| crystal | system | theory | remark | E_m(Au_Rh–V_Rh) along [1̄01] [eV] | E_m(Au_Rh–V_Rh) along [12̄1] [eV] | energy barrier for Au interstitial or interstitialcy migration along [1̄01] [eV] | energy barrier for Au interstitial or interstitialcy migration along [12̄1] [eV] |
|---|---|---|---|---|---|---|---|
| gold interfacial diffusion at the coincidence-lattice interface of Rh(111) against O-terminated SiO₂ α-quartz (0001) | 13:4 coincidence cell, rotation angle 13.9°, SiO₂ strained by -1.5% and -1.5% | RPBE | the same calculation in r2SCAN missed its lab check; an idealized interface | 2.36 | 2.36 | 2.08 | 2.08 |